At the r2SCAN+rVV10 level, FeBa2S3 [Pnma] shows a calculated band gap of 0.70 eV.
At the DFT (r2SCAN) level, ZnCr2C [P6_3/mmc] shows a calculated band gap of 0.00 eV.